dissociation of adsorbed H2O into adsorbed OH and H on the Al/Co-terminated CoAl(110) surface by optB88-vdW//rev-vdW-DF2 (remark: not checked against measurements) → ΔE of reaction with adsorbates at infinite separation -1.13 eV
GaPtLa [Pnma], r2SCAN structure, axes b < a < c by r²SCAN+SOC → G/A (ballistic) across (001) 0.242 ×10¹⁵ S/m², G/A (ballistic) across (100) 0.287 ×10¹⁵ S/m², G/A (ballistic) across (010) 0.303 ×10¹⁵ S/m², G/A (ballistic) across (110) 0.318 ×10¹⁵ S/m², G/A (ballistic) across (101) 0.269 ×10¹⁵ S/m², G/A (ballistic) across (011) 0.298 ×10¹⁵ S/m²
the reaction H2O* + F* → HF* + OH* on Rh(111) by optB88-vdW//rev-vdW-DF2 (remark: not checked against measurements) → ΔE of reaction with adsorbates at infinite separation 0.21 eV
one As atom filling a single Ru vacancy 1.3 Å beneath the Al-terminated (100) facet of RuAl by r²SCAN+rVV10 on rescaled rev-vdW-DF2 geometries (remark: the same calculation in rev-vdW-DF2 missed its lab check on pure metals; metastable, as the impurity lies over 1 eV lower away from the site) → energy change on replacing one ruthenium atom with arsenic drawn from gaseous AsH3 less 3/2 H2, the removed atom going to solid ruthenium 1.53 eV, impurity segregation energy, E(this site) − E(same site type 4.3 Å deep) 1.00 eV
the aqueous cleavage of the Si-O bond of Si(OH)3-OSiH3 (a cluster model of SiO2) by HF, 2 further explicit waters, etchant at 1 mol/L, associative path by ωB97M-V/SMD//B3LYP-D4 (remark: this method missed its lab check) → E_el(reactant complex) − E_el(separated reactants) -34.7 kJ/mol, electronic energy of the first transition structure (Si–F formation accompanied by 2 H transfers) measured from the reactants at infinite separation -3.6 kJ/mol, ΔE_elec of the first intermediate (adduct) vs. separated reactants -22.3 kJ/mol, electronic energy of the second transition state (hydrogen transfer) with respect to the isolated reactants -23.2 kJ/mol, electronic energy ΔE of intermediate 2 (adduct) referenced to the free reactants -30.8 kJ/mol, third-step (Si–O bond scission) transition-state electronic energy relative to the reactants at infinite separation -27.6 kJ/mol
amorphous gallium-zinc oxide (1:5 Ga:Zn), Zn atom (neighbours O at 1.91 and 1.91 Å; nearest metal Zn at 2.61 Å; 2.23 Å from the defect) with the most spin in its sphere at an O vacancy holding one H (charge 0; as H on metal; the missing O was bonded to 4 Zn; nearest metals Zn at 1.7 Å, Zn at 2.1 Å, Zn at 2.2 Å, Zn at 2.7 Å and Ga at 3.2 Å) by LAK on r²SCAN geometries (remark: a learned potential made the glass; it may ionize in a larger cell; this form is never the stable one in HSE06) → s-orbital spin population in the atom's PAW sphere 0.118 electrons, p-orbital spin population in the atom's PAW sphere 0.058 electrons, n_d↑ − n_d↓ in the atom's PAW sphere -0.001 electrons
NH2-functionalized α-cristobalite SiO2(101) (4.9 groups nm⁻²), reaction NH2* + BuSH → SBu* + NH3 (BuSH = butanethiol), 1.63 nm² cell by ωB97M-V//r²SCAN+rVV10 (remark: r2SCAN+rVV10 missed its lab check on barriers; a higher saddle may lie on the way; the slab has a lower form; the surface is metastable, as it has a lower form) → ΔE‡ (from the adsorbed state) 1.11 eV, E_TS − E(separated reactants) 0.43 eV
free-standing InSe monolayer with Sn at the In site by HSE06 hybrid DFT (remark: not checked against measurements) → formation energy when neutral (from α-Sn and solid In) 1.50 eV
the first transition state in the aqueous cleavage of the In-O bond of In(OH)2(H2O)-OGa(OH)2(H2O) (a cluster model of an oxide of In, Ga, Zn or Sn, such as IGZO or ITO) by HF2⁻, 3 further explicit waters, etchant at 1 mol/L, a path on which the metal first binds the new group; at this point: In-F forms and In-O breaks by ωB97M-V/SMD//B3LYP-D4 → Wiberg bond order (WBO) of the indium–oxygen bond to the leaving group 0.31, intrinsic atomic orbital partial charge on the central indium atom 1.57 e, charge of the departing O atom in the intrinsic atomic orbital basis -0.88 e, In-F WBO (bond being formed) 0.15
H2O2 adsorbed on bare α-Al2O3(0001), coverage 0.73 per nm², intact by r²SCAN+rVV10 → adsorption energy E_ads (negative = exothermic) -1.60 eV
atomic C adsorbed on Al-terminated Al3Ta(110) by rev-vdW-DF2 → shortest C–Al bond length between adsorbate and surface 1.98 Å, shortest C–Ta bond length between adsorbate and surface 2.03 Å
clean Cu(111) surface, reaction Cu(hfac)2 → Cu(hfac)* + hfac* (Cu(hfac)2 = bis(hexafluoroacetylacetonato)copper), 1.48 nm² cell by optB88-vdW//r²SCAN+rVV10 (remark: r2SCAN+rVV10 missed its lab check on barriers; a lower, reacted state exists; the adsorbed molecule has a nearly broken bond) → ΔE‡ (from the adsorbed state) 0.05 eV
amorphous 3:2:1 indium-gallium-zinc oxide, O atom (neighbours Ga at 1.82 Å (which has 4 O), Ga at 1.93 Å (4 O), In at 2.08 Å (5 O); 2.7 Å from the defect) at an O vacancy (charge +2; the missing O was bonded to 2 In and 1 Ga; nearest metals In at 2.0 Å, In at 2.4 Å, Ga at 2.6 Å, Ga at 3.0 Å and Ga at 3.4 Å) by r²SCAN ΔSCF (remark: not checked against measurements; a learned potential made the glass; without the cell's charged background, about 0.2 eV higher per unit of positive charge) → O 1s binding energy relative to the average for oxygen in the defect-free film 0.80 eV
gaseous SiHBrI2⁺, doublet, rearranged, cation of: bromodiiodosilane by ωB97X-D3(BJ) → Hirshfeld spin population on the Br atom 0.00, Hirshfeld spin on each I 0.50
isolated neutral Rh–Bi atom pair, lowest electronic state found, spin-unrestricted by scalar-relativistic r²SCAN → ⟨S²⟩ at 1.5 Å 2.01, ⟨S²⟩ at 1.6 Å 0.00, ⟨S²⟩ at 1.8 Å 0.00, ⟨S²⟩ at 2 Å 0.00, ⟨S²⟩ at 2.2 Å 0.00, ⟨S²⟩ at 2.4 Å 6.01
clean W(110) surface, reaction AlCl3 → AlCl2* + Cl*, 1.13 nm² cell, gas at 10 Pa by transition-state theory on rev-vdW-DF2//r²SCAN+rVV10 (remark: this method missed its lab check on sticking probabilities; an upper limit; no saddle was found) → log10 of the net rate per site in s⁻¹ at 150 °C, ignoring competing reactions 4.3, log10 of the net rate per site in s⁻¹ at 250 °C, ignoring competing reactions 4.3, log10 of the net rate per site in s⁻¹ at 350 °C, ignoring competing reactions 4.3, log10 of the net rate per site in s⁻¹ at 450 °C, ignoring competing reactions 4.2